{"compound": "Nb2Hf3B6", "space_group": "Cmmm", "method": "r²SCAN", "mean atoms-in-molecules (AIM) charge on Hf [e]": 1.56, "mean atoms-in-molecules (AIM) charge on Nb [e]": 0.87, "mean atoms-in-molecules (AIM) charge on B [e]": -1.07}
{"compound": "Pd4La2GeSb3", "space_group": "P-4m2", "method": "r²SCAN", "mean atoms-in-molecules (AIM) charge on La [e]": 1.61, "mean atoms-in-molecules (AIM) charge on Pd [e]": -0.71, "mean atoms-in-molecules (AIM) charge on Ge [e]": -0.07, "mean atoms-in-molecules (AIM) charge on Sb [e]": -0.11}
{"compound": "Ag2CuGeS4", "space_group": "Pmn21", "method": "r²SCAN", "mean atoms-in-molecules (AIM) charge on Ag [e]": 0.47, "mean atoms-in-molecules (AIM) charge on Cu [e]": 0.63, "mean atoms-in-molecules (AIM) charge on Ge [e]": 1.38, "mean atoms-in-molecules (AIM) charge on S [e]": -0.74}
{"compound": "Au4PdTa", "space_group": "C2/m", "method": "r²SCAN", "mean atoms-in-molecules (AIM) charge on Ta [e]": 1.67, "mean atoms-in-molecules (AIM) charge on Pd [e]": -0.08, "mean atoms-in-molecules (AIM) charge on Au [e]": -0.40}
{"compound": "TaPo2Cl6", "space_group": "P-1", "method": "r2SCAN+rVV10", "mean atoms-in-molecules (AIM) charge on Ta [e]": 2.60, "mean atoms-in-molecules (AIM) charge on Po [e]": 0.43, "mean atoms-in-molecules (AIM) charge on Cl [e]": -0.58}
{"compound": "Pd2BaSb", "space_group": "Pmmn", "method": "r2SCAN+rVV10", "mean atoms-in-molecules (AIM) charge on Ba [e]": 1.30, "mean atoms-in-molecules (AIM) charge on Pd [e]": -0.55, "mean atoms-in-molecules (AIM) charge on Sb [e]": -0.20}
{"compound": "TeF4", "space_group": "P212121", "method": "r2SCAN+rVV10", "mean atoms-in-molecules (AIM) charge on Te [e]": 2.78, "mean atoms-in-molecules (AIM) charge on F [e]": -0.70}
{"compound": "Ga9Co2La", "space_group": "P6/mmm", "method": "r²SCAN", "mean atoms-in-molecules (AIM) charge on La [e]": 1.45, "mean atoms-in-molecules (AIM) charge on Co [e]": -0.66, "mean atoms-in-molecules (AIM) charge on Ga [e]": -0.01}
{"compound": "SnCuNd", "space_group": "P63mc", "method": "r²SCAN", "mean atoms-in-molecules (AIM) charge on Nd [e]": 1.47, "mean atoms-in-molecules (AIM) charge on Cu [e]": -0.55, "mean atoms-in-molecules (AIM) charge on Sn [e]": -0.92}
{"compound": "CdFe(SO4)2", "space_group": "C2/m", "method": "r2SCAN+U", "mean atoms-in-molecules (AIM) charge on Cd [e]": 1.49, "mean atoms-in-molecules (AIM) charge on Fe [e]": 1.59, "mean atoms-in-molecules (AIM) charge on S [e]": 4.09, "mean atoms-in-molecules (AIM) charge on O [e]": -1.41}
{"compound": "Rh3BiO6", "space_group": "Cmmm", "method": "r²SCAN", "mean atoms-in-molecules (AIM) charge on Bi [e]": 1.99, "mean atoms-in-molecules (AIM) charge on Rh [e]": 1.32, "mean atoms-in-molecules (AIM) charge on O [e]": -0.99}
{"compound": "FeMgAgLaO6", "space_group": "Pc", "method": "r2SCAN+U", "mean atoms-in-molecules (AIM) charge on Ag [e]": 1.14, "mean atoms-in-molecules (AIM) charge on La [e]": 2.17, "mean atoms-in-molecules (AIM) charge on Mg [e]": 1.77, "mean atoms-in-molecules (AIM) charge on Fe [e]": 1.95, "mean atoms-in-molecules (AIM) charge on O [e]": -1.17}